Simulation summary

Q: What does HSE06 give for GaHgSbSe (space group R3m)?
A: The calculated direct band gap is 0.250 eV.

Q: What does revTPSS give for GeAsSe (space group Pnna) (remark: doubtful: it includes the strain energy of another functional's geometry)?
A: The formation energy per atom is -0.2 eV atom⁻¹.